Simulation summary

Compound & Symmetry & Case & Theory & Remark & Result \\
\hline
CoPt4Ni & P4/mmm & (110) surface, 7.7 Å film & HSE06 & - & work function 4.98 eV \\
ordered Sn$_{0.125}$Ge$_{0.875}$ & Imm2, no. 44 & neutral Sn-site vacancy (V$_\text{Sn}$), 32-site supercell & r2SCAN & - & mean outward shift of the defect site's first shell of neighbours -0.249 Å; largest shift of a host atom 0.365 Å \\
NiGeO$_3$ & R$\bar{3}$, no. 148 & (11$\bar{2}$0) face, 9.9-Å-thick slab & PET-OMat-S (machine-learned potential) & - & surface energy 1.39 J/m2 \\
GaZn$_2$Ir$_4$Mg & P4/mmm, no. 123 & - & r2SCAN & - & lattice constant a 4.273 Å; lattice constant c 6.061 Å \\
SnNiPd & P$\bar{6}$2m, no. 189 & - & MACE-MPA-0 (machine-learned potential) & - & elastic constant C44 54.28 GPa; Poisson's ratio (Hill average) 0.377; longitudinal speed of sound in a polycrystal 4.377 km/s; transverse speed of sound in a polycrystal 1.944 km/s; elastic Debye temperature 259.9 K \\
ordered Ta$_{0.5}$Nb$_{0.5}$W$_{0.5}$Mo$_{0.5}$ & Cmm2, no. 35 & - & r2SCAN & - & lattice constant a 3.223 Å; lattice constant b 4.599 Å; lattice constant c 9.027 Å \\
Cs3Tl2GaO6 & C2/m & - & LDA & - & mean electron effective mass 0.27 m_e \\
CdCuCsSe$_2$ & C2/m, no. 12 & neutral Cu-site vacancy (V$_\text{Cu}$), 30-site supercell & r2SCAN & - & net spin moment of the cell 1 μB; largest spin moment on one atom 0.100 μB \\
Ga$_3$ZnY$_4$ & Pmm2, no. 25 & Ga-site Sn (Sn$_\text{Ga}$) (site 3 of 3), 1 of 12 replaced & PBEsol & - & substitution energy -0.32 eV \\
In$_5$Rh & I4/mcm, no. 140 & - & HISS & - & density of states within about 0.4 eV of the Fermi level 0.348 states/eV per atom \\
Hf$_5$Te$_4$ & I4/m, no. 87 & Hf-site Mo (Mo$_\text{Hf}$) (12-fold site), 1 of 15 replaced & r²SCAN+SOC & - & density of states within about 0.4 eV of the Fermi level 0.478 states/eV per atom \\
AsB₄NP₂ & Cm & zinc-on-boron substitution (next to 3 As and 1 P), 1-in-16 replacement & r²SCAN+SOC & - & density of states within about 0.4 eV of the Fermi level 0.045 states/eV per atom \\
VSiSb & P4/nmm, no. 129 & vanadium-site Mo (Mo$_\text{V}$), 1 of 8 replaced & optB86b-vdW & doubtful: it includes the strain energy of another functional's geometry & substitution energy 0.30 eV \\
Ga$_3$PtSr & Cmcm, no. 63 & - & HSEsol & - & density of states within about 0.2 eV of the Fermi level 0.243 states/eV per atom \\
AlCoFe & P3m1, no. 156 & neutral Al antisite on the Co site (Al$_\text{Co}$) (14-fold site), 36-site supercell & PBEsol & - & density of states within about 0.4 eV of the Fermi level 0.649 states/eV per atom; spin polarisation near the Fermi level 16.70 %; net spin moment of the cell 24.39 μB; largest spin moment on one atom 2.535 μB \\
Sn$_3$TiS$_6$Te$_2$ & P3m1, no. 156 & S-site P (P$_\text{S}$) (site 3 of 6), 1 of 24 replaced & rVV10 & - & substitution energy 1.49 eV \\
Ga$_2$PdRu & P4/mmm, no. 123 & (110) face, 8.6-Å-thick slab & r²SCAN+SOC & - & work function 4.81 eV \\
WMo3C2 & P2 & - & LDA & - & density of states within about 0.4 eV of the Fermi level 0.553 states/eV per atom \\
InCu$_2$Pd$_3$ & Cmmm, no. 65 & - & PBEsol & - & elastic Debye temperature 306.1 K \\
PbO$_2$ & - & slab cut parallel to the (110) plane, ca. 9 Å thick & vdW-DF2 & - & calculated smallest direct gap 0.363 eV \\
Y$_3$Mg$_5$ & Cmmm, no. 65 & neutral Mg-site vacancy (V$_\text{Mg}$) (site 2 of 3), 32-site supercell & r2SCAN & - & density of states within about 0.4 eV of the Fermi level 0.823 states/eV per atom \\
Ta2VO6 & P-31m & (11-20) surface, 7.7 Å film & r2SCAN & - & net magnetic moment 0.26 μB/atom \\
HfSe$_3$ & P2$_1$/m, no. 11 & Hf-site Rh (Rh$_\text{Hf}$), 1 of 8 replaced & rVV10 & - & substitution energy 4.13 eV \\
Ti6CoNi2Pd3 & Cmmm & - & r2SCAN & - & density of states within about 0.4 eV of the Fermi level 1.172 states/eV per atom; shear modulus (Hill average) 45.96 GPa; Young's modulus (Hill average) 126.5 GPa; Poisson's ratio (Hill average) 0.377; longitudinal speed of sound in a polycrystal 5.522 km/s; transverse speed of sound in a polycrystal 2.455 km/s \\